DFT results

Within r2SCAN meta-GGA, AuGaCr$_{4}$S$_{8}$ (gold gallium chromium sulfide) (space group F$\bar{4}$3m) is found to have a band centre from the valence band top (filled shells, Cr 3d) of -2.26 eV, an electrons per atom (filled shells, S 3p) of 4.7 and a band centre from the valence band top (filled shells, S 3p) of -3.39 eV.
Within r2SCAN+rVV10, AgBiSBr2 (space group Cmcm) is found to have a band centre from the valence band top (filled shells, S 3p) of -3.36 eV, an electrons per atom (filled shells, Br 4p) of 5.4 and a band centre from the valence band top (filled shells, Br 4p) of -3.20 eV.
KTaI3Cl3 (space group R3m) was studied in r2SCAN+rVV10, where its band centre from the valence band top (filled shells, Cl 3p) equals -3.27 eV.
Within r2SCAN+rVV10, Ba$_{3}$ThS$_{7}$ (barium thorium sulfide) (space group Imm2) is found to have a band centre from the valence band top (filled shells, S 3p) of -1.84 eV.
Rb$_{2}$KCeCl$_{6}$ (rubidium potassium cerium chloride) (space group P2$_{1}$/c) was studied in r2SCAN+U, where its band centre from the valence band top (filled shells, Ce 4f) equals -0.24 eV, its electrons per atom (filled shells, Cl 3p) equals 5.6 and its band centre from the valence band top (filled shells, Cl 3p) equals -2.92 eV.
Tl2CdBr4 (space group Pbam) was studied in r2SCAN+rVV10, where its band centre from the valence band top (filled shells, Br 4p) equals -1.74 eV.
Within r2SCAN+rVV10, Rb2AgNbSe4 (space group Fddd) is found to have a band centre from the valence band top (filled shells, Se 4p) of -1.87 eV.
Within r2SCAN+rVV10, Pb$_{2}$HgS$_{3}$ (lead mercury sulfide) (space group C2/m) is found to have a band centre from the valence band top (filled shells, S 3p) of -2.51 eV.
Within r2SCAN+rVV10, CsPrZnTe$_{3}$ (cesium praseodymium zinc telluride) (space group Cmcm) is found to have a band centre from the valence band top (filled shells, Te 5s) of -10.40 eV, an electrons per atom (filled shells, Te 5p) of 4.8 and a band centre from the valence band top (filled shells, Te 5p) of -1.71 eV.
Cu8GeSe6 (space group Cc) was studied in r2SCAN meta-GGA, where its band centre from the valence band top (filled shells, Se 4p) equals -3.82 eV.
Within r2SCAN+rVV10, MnAc$_{6}$Ge$_{2}$S$_{14}$ (space group P3) is found to have a band centre from the valence band top (filled shells, Ge 4s) of -10.37 eV, an electrons per atom (filled shells, Ge 4p) of 2.2, an electrons per atom (filled shells, S 3p) of 4.6 and a band centre from the valence band top (filled shells, S 3p) of -2.44 eV.
KPbCuBr$_{5}$ (potassium lead copper bromide) (space group C2/c) was studied in r2SCAN+U+rVV10, where its band centre from the valence band top (filled shells, Cu 3d) equals -3.50 eV, its electrons per atom (filled shells, Br 4p) equals 5.5 and its band centre from the valence band top (filled shells, Br 4p) equals -1.85 eV.
Within r2SCAN+rVV10, TlCdCl$_{3}$ (thallium cadmium chloride) (space group Pnma) is found to have a band centre from the valence band top (filled shells, Cl 3p) of -2.18 eV.
Within r2SCAN+U, PuK$_{2}$I$_{4}$Cl$_{2}$ (space group C2/m) is found to have a band centre from the valence band top (filled shells, I 5p) of -1.23 eV, an electrons per atom (filled shells, Cl 3p) of 5.4 and a band centre from the valence band top (filled shells, Cl 3p) of -2.44 eV.
NaCmTe$_{2}$ (space group R$\bar{3}$m) was studied in r2SCAN+rVV10, where its band centre from the valence band top (filled shells, Te 5p) equals -1.70 eV.
Within r2SCAN+rVV10, KPbAs (potassium lead arsenide) (space group P6$_{3}$mc) is found to have a band centre from the valence band top (filled shells, As 4s) of -10.19 eV, an electrons per atom (filled shells, As 4p) of 3.8 and a band centre from the valence band top (filled shells, As 4p) of -2.06 eV.
Within r2SCAN+rVV10, Ag$_{2}$BaGeTeSe$_{3}$ (space group P1) is found to have a band centre from the valence band top (filled shells, Se 4p) of -3.52 eV.
ordered LaI$_{2.5}$Cl$_{0.5}$ (space group Pm) was studied in r2SCAN+rVV10, where its band centre from the valence band top (filled shells, Cl 3p) equals -2.99 eV.
Within r2SCAN+rVV10, RbCeHgTe$_{3}$ (rubidium cerium mercury telluride) (space group Cmcm) is found to have a band centre from the valence band top (filled shells, Hg 5d) of -7.46 eV, an electrons per atom (filled shells, Te 5s) of 1.8, a band centre from the valence band top (filled shells, Te 5s) of -10.94 eV, an electrons per atom (filled shells, Te 5p) of 4.7 and a band centre from the valence band top (filled shells, Te 5p) of -2.17 eV.
K3AsS3 (space group P213) was studied in r2SCAN+rVV10, where its band centre from the valence band top (filled shells, S 3p) equals -1.43 eV.
Rh$_{2}$Na$_{2}$GeSe$_{6}$ (space group C2/m) was studied in r2SCAN meta-GGA, where its band centre from the valence band top (filled shells, Se 4p) equals -2.61 eV.
Cu$_{2}$SiSeS$_{2}$ (space group Imm2) was studied in r2SCAN meta-GGA, where its band centre from the valence band top (filled shells, S 3p) equals -4.74 eV.
CsLaZn2Cl8 (space group R-3) was studied in r2SCAN+rVV10, where its band centre from the valence band top (filled shells, Zn 3d) equals -5.21 eV, its electrons per atom (filled shells, Cl 3p) equals 5.6 and its band centre from the valence band top (filled shells, Cl 3p) equals -1.70 eV.
Within r2SCAN+U, Rb$_{2}$LiCeI$_{6}$ (rubidium lithium cerium iodide) (space group Fm$\bar{3}$m) is found to have a band centre from the valence band top (filled shells, I 5p) of -1.64 eV.